Within rev-vdW-DF2, the band of the skeletal bend at CH bonded to two C and Hf (mixed with the bend of CH bonded to two C and Hf; skeletal bend at Hf bonded to 10 C, Cl and O; the higher in wavenumber of 2 such; 4 modes per cell) at the reacting site after the step O-H* + HfCp2Cl2 → O-Hf(C5H5)2Cl* + HCl on α-cristobalite SiO2(101) with 4.9 single silanols per nm² (1.6 nm² cell) (remark: such values missed their lab check in r2SCAN+rVV10; the product may have lower forms) is found to have an intensity-weighted mean harmonic frequency of 834 cm-1.